Calculated properties

## Mg3IrPt2In3 [P-62m]
DFT-r2SCAN results
L*: 83
CIELAB a* (+ red, − green): 4
colour coordinate b*: 8
CIE 1976 a,b chroma: 9

## Ni6AlAs [P4/mmm]
DFT-r2SCAN results
interband part of Im ε(ω) at a photon energy of 0.5 eV: 38
interband part of Im ε(ω) at a photon energy of 0.75 eV: 45
interband part of Im ε(ω) at a photon energy of 1 eV: 59
interband part of Im ε(ω) at a photon energy of 1.25 eV: 64
interband part of Im ε(ω) at a photon energy of 1.5 eV: 58
interband part of Im ε(ω) at a photon energy of 2 eV: 27